RuO(dmpd) adsorbed on Ru(10-11), dmpd: 2,4-dimethylpentadienyl; rev-vdW-DF2; shortest Ru-Ru bond length at the adsorbate/surface interface: 2.50 angstrom; nearest surface Ru distance from adsorbate C: 2.17 angstrom; nearest surface Ru distance from adsorbate O: 2.05 angstrom; longest carbon-carbon bond length in the adsorbate: 1.52 angstrom; maximum Ru–C bond distance in the adsorbate: 2.25 angstrom; adsorbate Ru–O bond length: 2.13 angstrom
SnH$_2$ + CF$_3$⁺ product channel in the gas-phase dissociation of SnH$_2$(CF$_3$)⁺; ωB97M-V//ωB97X-D3(BJ) (remark: not checked against measurements); ΔE of dissociation at 0 K: 2.63 eV